Calculated properties

* HgMn2S2Te (Imm2): r2SCAN (remark: not the ground state) orientationally averaged effective hole mass (harmonic average) 0.204 mₑ, maximum site-projected spin moment 4.303 Bohr magnetons
* Na2Ga2SeTe3 (Fmm2): LDA (remark: doubtful: the gap is so narrow that the bands may be inverted) orientationally averaged effective hole mass (harmonic average) 0.472 mₑ
* MgO3Sn2 (Pmn2_1): r2SCAN orientationally averaged effective hole mass (harmonic average) 0.557 mₑ, median optical transition energy E_med 4.331 eV
* GeHfO8Si2 (Pm): LAK orientationally averaged effective hole mass (harmonic average) 1.629 mₑ